[DD-PBE0 on HSE06 geometries] MgO, sodium dopant on a magnesium site, charge 0, spin 1/2, about Cs symmetry, nucleus: O with 5 Mg at 2.02 to 2.12 Å and 1 Na at 2.21 Å, 3.09 Å from the atom with the most spin, mean of 2 alike (remark: HSE06, which gave the structure, may spread the hole too far; its structure isn't quite that of the measured centre): isotropic ¹⁷O hyperfine coupling a = -2.26 MHz, axial ¹⁷O hyperfine coupling b (A∥ = a + 2b) = -4.90 MHz, quadrupole coupling eQVzz/h of ¹⁷O = 1.23 MHz, net spin on the atom (in its Voronoi cell) = 0.028 electrons
[r²SCAN+rVV10] gadolinium-doped tetragonal HfO2 (space group P42/nmc) with Gd on 12.5% of its cation sites and compensating vacancies on 3.12% of its O sites, Hf28Gd4O62 SQS supercell, one configuration, matched to the polar phase's (111) plane at 0% biaxial strain, own lowest-energy orientation (remark: the tetragonal cell is distorted, and is tetragonal only on average): effective coordination number of Gd = 7.7, mean bond length of Gd = 2.361 Å, effective coordination number of Hf = 6.7, mean bond length of Hf = 2.138 Å, effective coordination number of O = 3.4, mean bond length of O = 2.157 Å
[r²SCAN] InP, boron dopant on a phosphorus site, charge state 0, 2 unpaired spins (remark: rough, as its electronic state depends on the k-points): distance from B to In (the nearest In) = 2.28 Å, distance from B to In (the 2nd to 4th nearest In) = 2.37 Å
[optB88-vdW//rev-vdW-DF2] Al(CH3CH(CH2)CH3)2Cp adsorbed on Al/Cu-terminated θ-CuAl2(101) (remark: the same calculation in rev-vdW-DF2 missed its lab check on binding energies): harmonic free energy of adsorption at 10 Pa (200 °C) = -0.10 eV, harmonic free energy of adsorption at 10 Pa (300 °C) = 0.20 eV, harmonic free energy of adsorption at 10 Pa (400 °C) = 0.50 eV